## Li8IrO6 (space group R-3)
r²SCAN results
field gradient Vzz (Ir): 38.2 ×10²¹ V/m²
field gradient's asymmetry (Ir): 0.06
quadrupole coupling size (Ir): 753 MHz
highest NQR line (Ir): 377 MHz

## Fe2Pd3Pt (space group Cmmm)
r²SCAN results
field gradient Vzz (Pt): -3.67 ×10²¹ V/m²
field gradient's asymmetry (Pt): 0.26

## Hf2TaAu (space group P4/mmm)
r²SCAN results
field gradient Vzz (Au): -24.5 ×10²¹ V/m²
field gradient's asymmetry (Au): 0.00
quadrupole coupling size (Au): 324 MHz
highest NQR line (Au): 162 MHz

## Pt2Ga5 (space group C2/c)
r²SCAN results
field gradient Vzz (Pt): 13.5 ×10²¹ V/m²
field gradient's asymmetry (Pt): 0.46

## Rh2IrAu (space group P4/mmm)
r²SCAN results
field gradient Vzz (Ir): -6.00 ×10²¹ V/m²
field gradient's asymmetry (Ir): 0.00
quadrupole coupling size (Ir): 118 MHz
highest NQR line (Ir): 59.2 MHz

## La3PtSi3 (space group C2/m)
r²SCAN results
field gradient Vzz (Pt): 44.1 ×10²¹ V/m²
field gradient's asymmetry (Pt): 0.23

## NbMnIr2 (space group P4/mmm)
r²SCAN results
field gradient Vzz (Ir): 10.8 ×10²¹ V/m²
field gradient's asymmetry (Ir): 0.05
quadrupole coupling size (Ir): 212 MHz
highest NQR line (Ir): 106 MHz

## Mg4Pt2Au (space group R-3m)
r²SCAN results
field gradient Vzz (Au): 2.19 ×10²¹ V/m²
field gradient's asymmetry (Au): 0.00
quadrupole coupling size (Au): 28.9 MHz
highest NQR line (Au): 14.5 MHz